DFT results

CdCl4Na2 in Cmmm; MACE-MPA-0 (machine-learned potential); ΔE_f -1.63 eV atom⁻¹
TaTiC2 in P-6m2; SOGGA; ΔE_f -0.14 eV atom⁻¹
CGe3Pb4 in Amm2; PBEsol; ΔE_f 0.47 eV atom⁻¹
Al2W3 in P4/mbm; HSE06 (remark: doubtful: it includes the strain energy of another functional's geometry); ΔE_f 0.26 eV atom⁻¹
CGePb2 in R3m; LAK (remark: doubtful: it includes the strain energy of another functional's geometry); ΔE_f 1.01 eV atom⁻¹
AgBa2Ga in R3m; PBEsol; ΔE_f -0.31 eV atom⁻¹
NbSi4V4 in I4/m; PBEsol; ΔE_f -0.15 eV atom⁻¹
MnO3Pb in R-3; optB88-vdW (remark: doubtful: it includes the strain energy of another functional's geometry); ΔE_f -1.74 eV atom⁻¹
Cd4SnTe5 in Immm; PET-OMAD-S (machine-learned potential); ΔE_f -0.28 eV atom⁻¹
Sb3ScSe4Te2 in Cm; MACE-MPA-0+D3(BJ) (machine-learned potential); ΔE_f -0.55 eV atom⁻¹
CdSiCl6 in R-3; r2SCAN; ΔE_f -1.17 eV atom⁻¹
BaO6Pt2Zn in Amm2; PBEsol; ΔE_f -1.11 eV atom⁻¹
CuGeS4Sc in I-4; PBEsol; ΔE_f -0.81 eV atom⁻¹
AuTi2 in I4/mcm; PET-OMat-S (machine-learned potential); ΔE_f -0.14 eV atom⁻¹
Co2FeNi5 in P2/m; HSE06; ΔE_f -0.16 eV atom⁻¹
CuHfRuSc in F-43m; r2SCAN+rVV10; ΔE_f -0.47 eV atom⁻¹
S5Se5SnTi4 in P3m1; r2SCAN (remark: doubtful: it includes the strain energy of another functional's geometry); ΔE_f -1.20 eV atom⁻¹
Al4PtSn in P4/mmm; PBEsol; ΔE_f -0.38 eV atom⁻¹
F6HHfNa in P1; r2SCAN (remark: doubtful: it includes the strain energy of another functional's geometry); ΔE_f -3.26 eV atom⁻¹
HfZr2GeO8 in Cmm2; MACE-MPA-0 (machine-learned potential); ΔE_f -3.06 eV atom⁻¹
HgKLiTe2 in I-4m2; HSE06; ΔE_f -0.86 eV atom⁻¹
HO2Rh in Pmn2_1; r2SCAN (remark: doubtful: it includes the strain energy of another functional's geometry); ΔE_f -0.92 eV atom⁻¹
AgEuFTe in P4/nmm; r2SCAN; ΔE_f -2.10 eV atom⁻¹
AlAuCaMg in Cmc2_1; HSE06 (remark: doubtful: it includes the strain energy of another functional's geometry); ΔE_f -0.54 eV atom⁻¹